| formula | case | method | Si-Si distance at the transition state (a bond that the reaction forms) [Å] | Si-Cl distance at the transition state (a bond that the reaction forms) [Å] | Si-Cl distance at the transition state (a bond that the reaction breaks) [Å] | lower bound on the transition state's imaginary frequency [cm-1] |
|---|---|---|---|---|---|---|
| Cl-covered Si(001)-2×1, strained by −3.0% in its plane | reaction SiCl2(g) + Cl* → SiCl3* (insertion in a surface bond) at a surface Si atom, 2.22 nm² cell | r2SCAN+rVV10 | 2.69 | 2.45 | 2.24 | 98 |